Within SevenNet-l3i5 (machine-learned potential), N1 O3 Sc4 (Pm$\bar{3}$m) is found to have a Hill-averaged shear modulus G$_{H}$ of 84.14 GPa, a polycrystalline Young's modulus (Hill) of 219.2 GPa, a second-order elastic constant C$_{11}$ of 358.1 GPa, a second-order elastic constant C$_{12}$ of 99.07 GPa, a second-order elastic constant C$_{44}$ of 62.59 GPa and a VRH Poisson's ratio of 0.303.

Within hybrid DFT (HSE06), Ni4 Sn1 (R$\bar{3}$m) (remark: doubtful) is found to have an E$_{form}$ of 0.27 eV atom⁻¹.

Ba1 Ge1 Li2 O4 (I$\bar{4}$2m) was studied in rigid-ion Morse (force field), where its Hill-averaged shear modulus G$_{H}$ equals 32.16 GPa, its polycrystalline Young's modulus (Hill) equals 84.55 GPa, its second-order elastic constant C$_{11}$ equals 129.2 GPa, its second-order elastic constant C$_{12}$ equals 75.52 GPa, its second-order elastic constant C$_{13}$ equals 42.43 GPa and its second-order elastic constant C$_{33}$ equals 114.0 GPa.

PtZn8 (I4/mmm) was studied in hybrid DFT (HSE06), where its volume per atom equals 14.5 Å³/atom.

Within PBEsol+DMFT, Co3 Ti1 (R$\bar{3}$m) is found to have a largest paramagnetic-state d-shell local moment at long times of 0.451 Bohr magnetons, a largest instantaneous d-shell magnetic moment of 1.620 Bohr magnetons and an effective mass enhancement of 1.627.

Within OFR2, Cu7 Ni2 Sn3 (P3m1) (5 GPa) is found to have a near-Fermi-level density of states (DOS, window half-width ≈ 0.4 eV) of 0.313 states/eV per atom.

Ca1 Cl8 Mg1 Sr2 (Immm) was studied in DFT (r2SCAN), where its volume per atom equals 29.1 Å³/atom.

Mg2Pd6B (Fm-3m) was studied in DFT (r2SCAN), where its volume per atom equals 14.6 Å³/atom.

C$_{8}$H$_{9}$NSe (P$\bar{1}$) (1.5 GPa) was studied in rVV10 (remark: without LO-TO splitting), where its ω$_{max}$(Γ) equals 3123 cm-1.

Within DFT (r2SCAN), Cd3 S1 Se6 Zn4 (Cm) (-0.75% axial strain in the [010] direction) is found to have a volume per atom of 24.6 Å³/atom.

cesium hexafluorobromate (CsBrF$_{6}$) (R$\bar{3}$m) (+3% axial strain in the [0001] direction) was studied in PET-MAD-S 1.6+D3(BJ) (machine-learned potential), where its strain energy equals 0.820 meV per atom and its uniaxial stress σ (positive in tension) equals 0.480 GPa.

Within HSE12s, Ag1 Co1 Ni1 Rh1 (Cmm2) is found to have a calculated E$_{gap}$ of 0.00 eV.

Cu1 La3 (Pnma) (under biaxial strain of +0.75% in the (001) plane) was studied in DFT (r2SCAN), where its longest Cu bond length in the first coordination shell equals 3.071 Å and its strain along the (001) plane normal equals -0.662 %.

Within hybrid DFT (HSE06), Hg2 Pb2 S1 Se3 (P3m1) is found to have an electron effective mass m* of 0.23 m_0.

Mn1 P1 Rb1 (P4/nmm) was studied in DFT (LDA) (remark: doubtful: this method may have relaxed the cell to another structure than the given one), where its volume per atom equals 24.9 Å³/atom.

Within HLE16, Al1 Ga4 N8 Sc1 Y2 (Amm2) (-2% axial strain in the [001] direction) is found to have an E$_{onset}$ (α = 10 μm⁻¹) of 4.023 eV, a R(589 nm) of 17.98 %, an index of refraction at 589 nm of 2.472, an extinction coefficient κ (λ = 589 nm) of 0.000, an index of refraction at 193 nm of 2.436 and an extinction coefficient κ (λ = 193 nm) of 1.890.